We ran GGA-PBEsol on layered hexagonal AlN co-doped with 8.33 cat% Zn and 8.33 cat% Hf, held flat (clamped to the wurtzite phase's (0001) plane at 0% biaxial strain, one quasi-random Al40Zn4Hf4N48 cell) (remark: not checked against measurements) and found that its lattice constant a is 3.169 Å and its lattice constant c is 4.520 Å. When the gas-phase reaction Hf(CH3O)(MeCp)2(CH3) + SiH(NH2)3 → HfH(MeCp)2(CH3) + Si(NH2)3(OCH3) (second reactant: a molecular model of a hydride on nitride; surface modeled: silicon nitride) is calculated with transition-state theory with Eckart tunneling on PW6B95-D3(BJ)//ωB97X-D3(BJ) (remark: not checked against measurements; part of the path wasn't followed, so the barrier may be higher), the log10 of the rate constant in cm³ molecule⁻¹ s⁻¹ (100 °C, high-pressure limit) is -18.5, the log10 of the rate constant in cm³ molecule⁻¹ s⁻¹ (200 °C, high-pressure limit) is -18.1, the log10 of the rate constant in cm³ molecule⁻¹ s⁻¹ (300 °C, high-pressure limit) is -17.9 and the log10 of the rate constant in cm³ molecule⁻¹ s⁻¹ (400 °C, high-pressure limit) is -17.7. We ran RPBE ΔSCF on r2SCAN+rVV10 geometries on a W atom (in Cl2OW; bonded to O and 2 Cl, and to 3 Si and 3 Co of the surface) of reacted WOCl4 (split into Cl2OW (on Co and Si), Cl (on Si) and Cl (on Co and Si)) on CoSi₂(111) without adsorbates, its outer trilayer consisting of one Co plane between two Si planes (coverage 0.91 per nm²) (remark: its lab check passed, but had no case like this; its calibration, in a metal, may not carry over; other products may be lower; less sure for a transition metal in a compound) and found that its core-level W 4f7/2 binding energy (from the Fermi level, calibrated to one measured line) is 31.88 eV. When an O atom (bonded to 1 In and 2 Ga at 1.84 to 2.24 Å) in amorphous In-Ga oxide (In:Ga = 1:5) (defect-free, quenched sample 3) is calculated with LAK on r2SCAN geometries (remark: such values missed their lab check; a learned potential made the glass), the quadrupole coupling C_Q of ¹⁷O is 5.08 MHz. We ran r²SCAN on the fluorine–silicon complex (F_O–Si_Ge) in argutite (GeO₂) (charge +1, C2v symmetry, local vibrational mode: the highest of 2, mostly of atoms other than the defect's Si and F) (remark: may lie within the host's longitudinal optical band) and found that its share of the mode's kinetic energy (on an O 1.70 Å from the defect's Si) is 0.61, its share of the mode's kinetic energy (on a nearby O) is 0.15 and its share of the mode's kinetic energy (on the defect's Si) is 0.07. When a Zn atom (with a share of the trapped electrons; neighbours O at 1.93, 2.10 and 2.25 Å; nearest metal Ga at 2.35 Å; 5.42 Å from the defect) at interstitial H (charge -1; as a hydroxyl; nearest metals Zn at 2.5 Å, Ga at 2.6 Å, Ga at 2.6 Å, Zn at 2.7 Å and Zn at 2.9 Å) in amorphous oxide of Ga and Zn in the atomic ratio 1:1 is calculated with r²SCAN (remark: a learned potential made the glass; metals trap two of the electrons), the gain of s electrons in the atom's sphere (relative to the same atom without the defect) is 0.12. We ran LAK on r2SCAN geometries on an O atom (bonded to 2 In and 1 Ga; 3.01 Å from the defect) at an O vacancy (charge +2; the missing O was bonded to 2 In and 1 Ga; nearest metals In at 1.6 Å, Ga at 2.6 Å, In at 2.6 Å, Ga at 3.1 Å and Ga at 3.6 Å) in amorphous oxide of In and Ga in the atomic ratio 1:2 (remark: such values missed their lab check; a learned potential made the glass; includes a lasting rearrangement of the glass) and found that its quadrupole coupling C_Q of ¹⁷O is 5.86 MHz. We ran r2SCAN+rVV10//rev-vdW-DF2 on the reaction Mo(cyclo[CCHCHCHCH])(Cp)* → Mo(Cp)* + cyclo[CCHCHCHCH]* on Si-terminated Mo5Si3(110) (remark: the same calculation in rev-vdW-DF2 missed its lab check) and found that its activation barrier from the adsorbed reactant is 0.98 eV.